[HSE06 ΔSCF on r2SCAN+rVV10 geometries] bare Si(111), with adatoms and rest atoms (2×2), Cl atom (in ClMoO2; bonded to Mo) of reacted MoO2Cl2 (split into ClMoO2 (on Si) and Cl (on Si)), coverage 0.65 per nm² (remark: not checked against measurements; the real surface's full reconstruction is left out; other products may be lower): Cl 2p3/2 BE shift (reference: Cl attached to Mo in MoO2Cl2 vapor) = -3.18 eV